Within r²SCAN+rVV10, the (001) surface of Na4IrO4 (I4/m) (9.4 Å film) (remark: doubtful: it includes the strain energy of another functional's geometry) is found to have a specific surface energy of 0.68 J/m^2.
Within DFT (LDA), an isolated sheet of Hf1 Se1 Te1 (P3m1, #156) (1-layer-thick film) is found to have a formation energy of -1.01 eV/atom.